ordered Sn0.5Ge0.5Se (R-3m, no. 166), +2.4% (0001) biaxial strain, out-of-plane dimension fixed / DFT (PBE) / elastic strain energy 10.00 meV/atom / mean in-plane stress σ∥ (positive = tensile) 2.582 GPa
BaSrHfTiO6 (F-43m, no. 216), (001)-plane biaxial strain: -0.75% / DFT (PBEsol) / elastic strain energy 1.964 meV/atom / mean in-plane stress σ∥ (positive = tensile) -3.000 GPa
Pb4SnSe4Te (R3m, no. 160), (0001)-plane biaxial strain: -0.75% / rev-vdW-DF2 / elastic strain energy 0.747 meV/atom / mean in-plane stress σ∥ (positive = tensile) -0.519 GPa
ordered MoS0.5Se1.5 (P3m1, no. 156), (0001)-plane biaxial strain: +0.75% / PBE+D3(BJ) / elastic strain energy 1.546 meV/atom / mean in-plane stress σ∥ (positive = tensile) 1.791 GPa
ScTaPd6 (P4/mmm, no. 123), +3% [001] uniaxial strain / DFT (PBEsol) / elastic strain energy 8.232 meV/atom / uniaxial stress (+ tensile, − compressive) 6.126 GPa
chalcopyrite silver aluminium diselenide (I-42d, no. 122), (100)-plane biaxial strain: -4.5% / PBE+D4 / elastic strain energy 17.29 meV/atom / mean in-plane stress σ∥ (positive = tensile) -2.538 GPa
ordered Hf0.5Zr0.5O2 (P-4m2, no. 115), +3.6% shear deformation between [001] and [110] / PET-OMat-S (machine-learned potential) / elastic strain energy 0.598 meV/atom / shear stress τ 0.487 GPa
ordered InP0.5As0.5 (Cm, no. 8), +1% [100] uniaxial strain / GFN1-xTB (tight binding) / elastic strain energy 0.490 meV/atom / uniaxial stress (+ tensile, − compressive) 0.575 GPa